Calculated properties

We ran PBEsol on SrZn5 (P6/mmm) and found that its density of states within about 0.2 eV of the Fermi level is 0.374 states/eV per atom.

We ran PBEsol on ScGaSb2 (R-3m) and found that its density of states within about 0.2 eV of the Fermi level is 0.619 states/eV per atom and its mean Fermi velocity is 5.946 10⁵ m/s.

We ran WC on tetragonal ordered CoGa$_{0.5}$Al$_{0.5}$ (P4/mmm) ((100)-plane biaxial strain: +1.6%, cell clamped out of plane) and found that its density of states within about 0.2 eV of the Fermi level is 0.567 states/eV per atom and its mean Fermi velocity is 2.473 10⁵ m/s.

We ran rVV10 on TaReMoP3 (Amm2) and found that its density of states within about 0.2 eV of the Fermi level is 0.448 states/eV per atom.